First-principles data

LAK on r2SCAN geometries predicts that a Ga atom (neighbours O at 1.81, 1.84, 1.85 and 1.87 Å; nearest metal Ga at 3.01 Å; 4.33 Å from the defect) at an O vacancy with one H 2.8 Å away (charge 0; as H on metal; the missing O was bonded to 1 In and 2 Ga; the metals nearest to the vacant site are Ga at 2.1 Å, In at 2.2 Å, Ga at 2.6 Å, In at 2.8 Å and Ga at 3.2 Å) in amorphous indium-gallium oxide (1:5 In:Ga) (remark: a learned potential made the glass; this form is never the stable one in HSE06) has a s-projected atomic spin population (PAW sphere) of 0.003 electrons, an α minus β p-electron population in the atom's PAW sphere of 0.003 electrons and a spin-up minus spin-down d occupation in the atom's PAW sphere of 0.001 electrons. ωB97M-V/SMD//B3LYP-D4 with no outer waters predicts that aqueous [PtCl(OH)2(H2O)]⁻ (square planar, singlet) has a Pt charge in Knizia's intrinsic atomic orbital scheme of 0.75 e, an IAO charge on the Cl ligand of -0.66 e, an average IAO charge per hydroxide ligand of -0.63 e, a net charge of the inner-sphere water molecule in the intrinsic atomic orbital basis of 0.17 e and an IAO charge on the most positive H of 0.440 e. HSE06 predicts that the (F_O–Va_O) defect complex in hexagonal lanthana (charge -1, spin 1, on the O site with 6 La at a mean 2.73 Å and the O site with 4 La at a mean 2.39 Å, about Cs symmetry, nucleus: La with 6 O at 2.38 to 2.85 Å, 3.68 Å from the atom with the most spin) (remark: hardly checked against measurements for such a metal; the orbital term is left out, and may be large; the isotropic part lacks core polarization) has a ¹³⁹La isotropic hyperfine coupling constant of -8.16 MHz and an anisotropic HF constant b of ¹³⁹La (defined by A∥ = a + 2b) of 3.48 MHz. RPBE on r2SCAN geometries gives Ca diffusion via vacancies in TiN (titanium nitride) (Fm-3m) (on Ti's site, paired with a vacancy of Ti, rich limits set by the pure elements or spontaneous vacancies, ignoring other compounds) (remark: the same calculation in r2SCAN missed its lab check; diffusion in real samples may be far faster) an activation energy of diffusion with equilibrium vacancies, Ti-rich of 5.09 eV and an activation energy of diffusion with equilibrium vacancies, N-rich of 3.33 eV. PBEsol ΔSCF on r2SCAN+rVV10 geometries gives a C atom (in C2H5Zn; bonded to 3 H and C) of reacted ZnEt2 (split into C2H5Zn (on C and Si) and C2H5 (on Si)) on bare 4H-SiC(11-20) (coverage 0.93 per nm²) (remark: its lab check passed, but had no case like this; other products may be lower) a C 1s BE (vs. E_vac of the adsorbate-free surface, one-point calibration to experiment) of 290.19 eV and a ΔBE(C 1s) vs. the substrate peak of 2.09 eV. PBEsol gives interstitial La diffusion in cubic scandia (path: the lowest for long-range travel, charge +3) (remark: a rival form or path lies close; not checked against measurements) a pressure derivative of the migration barrier, dE_m/dP of 6.6 Å3, a rate of change of the diffusion barrier with equibiaxial tensile strain in the (001) plane, lowest value over orientations of -154 meV/%, a biaxial strain sensitivity of the activation energy for migration, (001) plane, tension positive, signed maximum over orientations of -40 meV/%, a minimum strain derivative of the migration barrier over orientations, uniaxial stress along [110] (tensile strain positive) of -75 meV/% and an upper limit over orientations of the slope of hopping barrier versus tensile strain, uniaxial loading along [110] of 21 meV/%. HSE06-D3(BJ)//r2SCAN+rVV10 gives the reaction N (adatom) + Si (top layer) → N (top layer) + Si (adatom) (an adatom's exchange into the top layer) on clean Si0.75Ge0.25(001)-(2×1) strained to Si (−1.0%) (2.36 nm² cell) (remark: not checked against measurements; one random arrangement of the alloy) a reaction energy of 0.72 eV and a reaction energy into the product at the optimal site identified of 0.49 eV. LAK on r2SCAN geometries predicts that an H atom (of a hydroxyl; nearest O at 1.015 and 1.60 Å; its O has Ga at 1.85 Å (which has 4 O), Zn at 2.20 Å (4 O), In at 2.22 Å (5 O)) at interstitial H (charge +1; as a hydroxyl; nearest metals Ga at 2.5 Å, In at 2.7 Å, Zn at 2.7 Å, Zn at 2.7 Å and Zn at 2.9 Å) in amorphous In-Ga-Zn oxide (In:Ga:Zn = 1:1:2) (remark: such values missed their lab check, which had only other elements; a learned potential made the glass) has a ²H quadrupole coupling constant C_Q of 0.159 MHz and an EFG tensor asymmetry of 0.06. harmonic transition-state theory on optB88-vdW//rev-vdW-DF2 predicts that the reaction HCl* → Cl* + H* on Ru/Si-terminated CsCl-type RuSi(110) precovered with 8.2 Cl per nm² (0.97 nm² cell) (remark: the same calculation in rev-vdW-DF2 missed its lab check on clean surfaces' barriers; the surface itself rearranges; the layer has a lower arrangement that the search missed; the layer rearranges into a higher form than its reference, and a lower one may exist; the search may have missed a lower arrangement of the layer) has a log10 of the forward rate constant in s⁻¹ at 200 °C of 6.1, a log10 of the forward rate constant in s⁻¹ at 300 °C of 7.0 and a log10 of the forward rate constant in s⁻¹ at 400 °C of 7.7. HSE06//r2SCAN+rVV10 gives the reaction O(surface) + Br2(g) → 2 Br(surface) + 1/2 O2(g) on initially bare α-Al2O3(1-102), after replacing 4.1 O per nm² by 2 Br each (1.22 nm² cell) (remark: not checked against measurements; a rebuilt layer, which a real surface needn't reach) an average reaction energy from zero to this coverage of 0.76 eV. r2SCAN on HSE06 geometries gives O on N's site next to Zr on Al's site in wurtzite AlN (P63mc) (charge 0, spin 1, about Cs symmetry, nucleus: Al with 4 N at 1.85 to 1.90 Å, 3.33 Å from the atom with the most spin) (remark: the ground state is unsure) a ²⁷Al nuclear quadrupole coupling constant (NQCC) of -3.02 MHz and a net spin within the atom's Voronoi cell of 0.011 electrons. r2SCAN-D4/SMD//B3LYP-D4 with 12 explicit outer waters gives the reaction [Ba(C2H7O7P2)(H2O)6]⁺ + H2O = [Ba(C2H6O7P2)(H2O)7] + H⁺ in water (ligand, in any protonation state: 1-hydroxyethane-1,1-diphosphonate) (remark: the same calculation in ωB97M-V/SMD missed its lab check; the method's mean absolute error on like measurements is 2.6 log units) an acidity constant pK_a at 25 °C of -5.3. binary-encounter-Bethe (BEB) theory on G0W0 levels//ωB97X-D3(BJ) predicts that gaseous W(CO)4(OH2) (name: aquatetracarbonyltungsten) (remark: not checked against measurements) has a maximum total electron ionization cross section σ_max of 22.1 Å² and an E(σ_max) for electron-impact ionization of 81 eV. r2SCAN predicts that the Zn_C defect in cubic diamond (carbon) (net spin 3 μB at charge +1 and 2 μB at charge 0) (remark: the spin is unsure; such values missed their lab check) has an emission FWHM at 0 K for hole capture in charge state 0 of 0.25 eV. r2SCAN on HSE06 geometries predicts that Fe on Ga's site next to interstitial F in wurtzite GaN (P63mc) (charge -1, spin 5/2, about Cs symmetry, nucleus: Ga with 4 N at 1.91 to 1.95 Å, 3.2 Å from the atom with the most spin, mean of 2 alike) has a ⁶⁹Ga nuclear quadrupole coupling eQV_zz/h of -7.41 MHz and a net spin within the atom's Voronoi cell of 0.008 electrons. rev-vdW-DF2 predicts that O3 adsorbed on Rh(211) precovered with 1.7 (MeCp) per nm² (1.78 nm² cell) (remark: an adsorbed state may be short-lived; it may split as it lands; the layer has a lower arrangement that the search missed) has a net adsorbate charge (Bader partitioning of the electron density) of -0.83 e, a Δφ on adsorption of 0.26 eV and an ω_max of the adsorbate (harmonic) of 753 cm-1. optB86b-vdW predicts that a bilayer of α-In2Se3-type Ga2Te3 (fourfold side up) on α-In2Se3-type Ga2Te3 (fourfold side down) midway between AbBcA BaCcB and AbBcA CbAaC stacking (sites lettered from the bottom, anions in capitals) (remark: not checked against measurements; rough, as the gap is nearly or fully closed; a layer's own planes slip at some shifts, so it may keep its form only by symmetry; sensitive to the choice of valence shells) has an E_tot − E_tot(AbBcA BaCcB stacking) of 18.07 meV per unit cell and an interlayer distance between facing atomic planes of 3.214 Å. ωB97X-D3(BJ) gives the transition state of the gas-phase insertion Pt(MeCp)(CH3)3 + SiF2 → Pt(SiF2CH3)(MeCp)(CH3)2 (singlet path) a r(Pt–C) for the bond being broken of 2.21 Å, a Pt–C Mayer BO (bond being broken) of 0.67, a distance between the Pt and Si atoms of the bond being made of 2.46 Å, a MBO of the forming Pt–Si bond of 0.74, a distance between the Si and C atoms of the bond being made of 2.69 Å and a MBO of the forming Si–C bond of 0.26. r2SCAN predicts that an O atom (bonded to 1 In, 1 Ga and 1 Zn; 3.60 Å from the defect) at interstitial H (charge +1; as a hydroxyl; nearest metals Zn at 2.3 Å, In at 2.6 Å, Ga at 2.8 Å, Zn at 2.9 Å and Ga at 2.9 Å) in amorphous In-Ga-Zn oxide (In:Ga:Zn = 1:3:2) (remark: such values missed their lab check; a learned potential made the glass; includes a lasting rearrangement of the glass) has a C_Q (e²qQ/h) of ¹⁷O of 5.14 MHz and an EFG tensor asymmetry of 0.46. r2SCAN-D4/SMD//B3LYP-D4 gives F⁻-mediated splitting of Ge(SiH3)3-OH (SiGe model cluster) at its Ge–O bond under aqueous conditions (3 further explicit waters, etchant at 1 mol/L, associative path) (remark: this method missed its lab check; rough, as its top isn't a saddle) a Gibbs energy of activation at 25 °C taken as the largest increase from the reactants or any preceding minimum of 74.7 kJ/mol and a per-bond log10 TST rate (rate in s⁻¹) for 1 M etchant at T = 25 °C of -0.3. transition-state theory with Eckart tunneling on PBE0-D3(BJ)//ωB97X-D3(BJ) gives the gas-phase ligand exchange Ti(N(CH3)2)2Cl2 + Si2H6 → TiH(N(CH3)2)2Cl + SiH3SiH2Cl (remark: not checked against measurements) a log10(k∞/cm³ molecule⁻¹ s⁻¹) at 100 °C of -30.4, a log10(k∞/cm³ molecule⁻¹ s⁻¹) at 200 °C of -27.2, a log10(k∞/cm³ molecule⁻¹ s⁻¹) at 300 °C of -25.1 and a log10(k∞/cm³ molecule⁻¹ s⁻¹) at 400 °C of -23.6. PBEsol predicts that the band of the symmetric C-H stretch of CH3 bonded to Pt (3 modes per cell) at the reacting site after the step Pt(MeCp)Me3 → C9H15Pt* + H* (Pt(MeCp)Me3 dissociates at a C-H bond of the ring's methyl) on bare Ir(111) (1.0 nm² cell) (remark: not checked against measurements; the product may have lower forms) has an infrared band strength per cell for out-of-plane polarisation of 22 km/mol. rev-vdW-DF2 gives the band of the rock of CH3 bonded to Si (the lower in wavenumber of 2 such; 3 modes per cell) at the reacting site after the step SiMe3(NMe2) → SiMe3* + NMe2* on Cu(100) with no preadsorbed species (1.0 nm² cell) (remark: such values missed their lab check in r2SCAN+rVV10; the product may have lower forms) an ω_harm (intensity-weighted mean) of 695 cm-1. HSE06 ΔSCF predicts that a Si atom (bonded to 4 O at 1.53 to 1.68 Å; 1.5 Å from the defect's centre; 4.0 Å into the amorphous SiO2 from the interface) at an O dangling bond (backed by one Si) (charge -1; 5.4 Å into the amorphous SiO2 from the interface) in a stack of SiO2 on Si(001) under 1.5% biaxial compression (remark: atoms' shifts narrowly missed their lab check; one small model of the interface; the frozen core made Si's shifts 12% too large in test molecules; includes this model's interface dipole) has a BE(Si 2p) − mean BE(Si 2p inside defect-free Si) of 1.02 eV.